First-principles data

ωB97M-V//r²SCAN+rVV10 predicts that AlCl3 adsorbate on NH2-modified α-cristobalite SiO2(101) (NH2: 4.9 nm⁻²) (coverage 0.61 per nm², intact) (remark: not checked against measurements; counts from the monomer, though the vapour can be largely dimers; the surface is metastable, as it has a lower form) has a ΔE_ads (negative means binding) of -2.30 eV.